Calculations on NbPSe in P4/nmm, #129 with DFT (r2SCAN) yield a theoretical band gap of 0.00 eV.
Calculations on Pt₂TiS₅Se in P3m1, #156 (biaxially strained by +1% in the (0001) plane) with M06-SX yield a theoretical band gap of 0.90 eV.
With N12, we obtain for VRhAu in I4mm (on the lattice of NbRhAu) a theoretical band gap of 0.00 eV.
Calculations on Ge₂SnCl₇F in Cm, #8 with DFT (r2SCAN) yield a theoretical band gap of 2.14 eV.
Calculations on C₃H₅NO₂ in P-1, #2 with DD-RSH-CAM yield a theoretical band gap of 9.70 eV.
With DFT-PBEsol, we obtain for Ag3PO4 in P-43n (+1.6% uniaxial strain along [001]) (remark: doubtful: the gap is so narrow that the bands may be crossed or inverted) a theoretical band gap of 0.06 eV.
Calculations on Cu₂PbSiTe₄ in I222, #23 (same cell size and shape as BaCu₂SiTe₄) with hybrid DFT (HSE06) yield a theoretical band gap of 1.11 eV.
Calculations on TiRaSeO₆ in P312, #149 (pressurized to 6 GPa) with MS0 yield a theoretical band gap of 2.28 eV.
With hybrid DFT (HSE06), we obtain for Ag₂Cu₇ in P-31m, #162 (sheared by +4.5% between the [0001] and [1-100] axes) a theoretical band gap of 0.00 eV.
With evGW0@r²SCAN, we obtain for BiAlPAs in Cm a theoretical band gap of 0.46 eV.
With DFT (LDA), we obtain for CrNi₂Se₄ in P-42m, #111 a theoretical band gap of 0.00 eV.
With HSE03, we obtain for GaPt₂Sc in Cmcm, #63 a theoretical band gap of 0.00 eV.